Calculated properties

GW (G0W0 from r2SCAN) predicts that cubic lead(II) zirconate has a calculated energy gap of 3.6 eV.
DFT (r2SCAN) predicts that CaMgSc4S8 [#160] has a calculated energy gap of 2.4 eV.
hybrid DFT (HSE06) gives C3H6O2 [#14] a calculated energy gap of 6.8 eV.
hybrid DFT (HSE06) gives CoBr2·2H2O [#12] a calculated energy gap of 4.0 eV.
DFT (r2SCAN) predicts that W6AlGe [Pm-3] has a calculated energy gap of 0.0 eV.
hybrid DFT (HSE06) gives Rb3CaF6 [#2] a calculated energy gap of 2.5 eV.
DFT (r2SCAN) predicts that TiCu6Be6 [#71] has a calculated energy gap of 0.0 eV.
r2SCAN+rVV10 gives Rb2CdPaSe4 [#10] a calculated energy gap of 0.8 eV.
hybrid DFT (HSE06) predicts that Hf2TeS6 [#12] has a calculated energy gap of 1.8 eV.
r2SCAN+rVV10 predicts that Li3AgBr4 [#31] has a calculated energy gap of 3.8 eV.
Measurements on CuBr (F-43m) find a band gap of 2.94 eV (298 K). DFT (r2SCAN) gives gamma-copper monobromide a calculated energy gap of 0.9 eV.
DFT (r2SCAN) predicts that BaPtCuGa5 [Imm2] has a calculated energy gap of 0.0 eV.
hybrid DFT (HSE06) predicts that FePd2Se6 [#12] has a calculated energy gap of 0.0 eV.
DFT (r2SCAN) predicts that CsBa(CO3)F [P-6m2] has a calculated energy gap of 4.8 eV.
r2SCAN+rVV10 gives K4AsH [#15] a calculated energy gap of 0.8 eV.
r2SCAN+rVV10 predicts that Tm2GeI2 [#166] (remark: 4f levels left out) has a calculated energy gap of 0.3 eV.